Mo(C6H6)2 adsorbed on a full inhibitor layer of butanethiol (bound by BuSH → C4H9* + S* + ½ H2; 2.7 per nm²) on clean (110) facet of W (surface cell area 1.48 nm², p = 10 Pa) was studied in transition-state theory on optB88-vdW//r2SCAN+rVV10 (remark: not checked against measurements; a structure isn't fully relaxed; with estimated vibrations), where its log10 of the equilibrium site occupancy (fraction of sites) by the intact molecule at 250 °C, neglecting reactions equals -4.4.
Bis(ethylcyclopentadienyl)ruthenium adsorbed on a full inhibitor layer of methanesulfonic acid (bound by MeSO3H + OH* → CH3SO3* + H2O; 3.4 per nm²), less one molecule per cell, on amorphous SiO2 with 4.1 OH per nm² (1.45 nm² cell, gas at 10 Pa) was studied in transition-state theory on rev-vdW-DF2//r2SCAN+rVV10 (remark: not checked against measurements; one patch of a glass that a learned potential made; the slab has a lower form; with estimated vibrations), where its log10 of the equilibrium site occupancy (fraction of sites) by the intact molecule at 250 °C, neglecting reactions equals -7.6.
Within transition-state theory on ωB97M-V//r2SCAN+rVV10, tetrakis(dimethylamido)hafnium adsorbed on a full inhibitor layer of 2,2,6,6-tetramethyl-3,5-heptanedione (enol) (bound by Hthd + OH* → C11H19O2* + H2O; 1.7 per nm²) on amorphous HfO2 with 6.7 OH per nm² (1.19 nm² cell, gas at 10 Pa) (remark: not checked against measurements; one patch of a glass that a learned potential made; with estimated vibrations) is found to have a log10 of the equilibrium site occupancy (fraction of sites) by the intact molecule at 250 °C, neglecting reactions of -8.8.
Tricarbonyl(cycloheptatriene)molybdenum adsorbed on a full inhibitor layer of acetylacetone (enol) (bound by Hacac + NH2* → C5H7O2* + NH3; 3.4 per nm²), less one molecule per cell, on a-Si3N4 with an areal density of 4.3 per nm² for NH2 and 4.3 per nm² for NH (surface cell area 1.16 nm², p = 10 Pa) was studied in transition-state theory on r2SCAN+rVV10 (remark: not checked against measurements; one patch of a glass that a learned potential made; the slab has a lower form; with estimated vibrations), where its log10 of the equilibrium site occupancy (fraction of sites) by the intact molecule at 250 °C, neglecting reactions equals -7.2.